Computed values

## half-Heusler LiInSn, r²SCAN geometry
LAK + Boltzmann transport with a constant mean free path results
remark: not checked against measurements; its Fermi surface is small, so slight doping could change this greatly
orbital magnetoresistance with the field perpendicular to the current (three-axis average, field × mean free path = 100 T nm): 16 %
orbital magnetoresistance with the field perpendicular to the current (three-axis average, field × mean free path = 1000 T nm): 570 %
longitudinal orbital MR ratio [ρ(B) − ρ(0)]/ρ(0) at Bℓ = 100 T nm, three-axis mean: 13 %
longitudinal orbital MR ratio [ρ(B) − ρ(0)]/ρ(0) at Bℓ = 1000 T nm, three-axis mean: 170 %